DFT results

| Compound | Symmetry | Case | Method | Remark | Result |
|---|---|---|---|---|---|
| Ag4BaSb2 | R-3m | neutral missing silver atom (10-fold site), 28-atom simulation cell, with respect to the elemental phases | DFT (PBE) | doubtful: it includes the strain energy of another functional's geometry | defect formation energy 0.27 eV |
| (001)-oriented B1 AlN surface | - | film thickness 10.1 Å | DFT (PBE) | doubtful: it includes the strain energy of another functional's geometry | E_surf 1.24 J m⁻² |